{"compound": "Al26 Li12 Ni9 Si1", "space_group": "#164", "method": "BEEF-vdW", "magnetic moment [μB per atom]": 0.00}
{"compound": "C6 K1 Nb12 O6", "space_group": "#162", "method": "r2SCAN", "magnetic moment [μB per atom]": 0.00}
{"compound": "ordered Na0.2Li0.8Mg0.8Zn1.2AlTe4", "space_group": "#82", "method": "r2SCAN", "magnetic moment [μB per atom]": 0.00}
{"compound": "La2 N2 O2 Si1", "space_group": "#62", "method": "r2SCAN", "magnetic moment [μB per atom]": 0.00}